Calculated properties

Ge23Sb18Te18Se41 glass (at.%); r2SCAN+rVV10 (remark: a learned potential made the glass); density: 5.07 g/cm³
HfO2–SiO2 glass (73 mol% HfO2, 27 mol% SiO2); r2SCAN+rVV10 (remark: a learned potential made the glass); density: 7.47 g/cm³
amorphous Sb35Ag7Se58; r2SCAN+rVV10 (remark: a learned potential made the glass); density: 5.47 g/cm³
amorphous Zr50Bi30Pb20 oxide; r2SCAN+rVV10 (remark: a learned potential made the glass); density: 6.71 g/cm³
SnO2–ZnO–HfO2 glass (68 mol% SnO2, 23 mol% ZnO, 9 mol% HfO2); r2SCAN+rVV10 (remark: a learned potential made the glass); density: 6.62 g/cm³
Al2O3–Y2O3 glass (80 mol% Al2O3, 20 mol% Y2O3); r2SCAN+rVV10 (remark: a learned potential made the glass); density: 3.60 g/cm³
ZnO–In2O3–Al2O3 glass (63 mol% ZnO, 21.2 mol% In2O3, 15.8 mol% Al2O3); r2SCAN+rVV10 (remark: a learned potential made the glass); density: 5.463 g/cm³; Young's modulus: 105.078 GPa; mean coordination of the cations: 4.685; mean bond length: 2.010 Å; formation energy: -2.021 eV/atom
Al2O3–SiO2–SrO glass (40.8 mol% Al2O3, 31 mol% SiO2, 28.2 mol% SrO); r2SCAN+rVV10 (remark: a learned potential made the glass); density: 3.12 g/cm³